Calculated properties

At the PBE+U level, Cr3 O14 Sr5 V2 in P1 shows an a of 5.689 Å, a lattice constant b of 5.698 Å and a lattice constant c of 11.75 Å.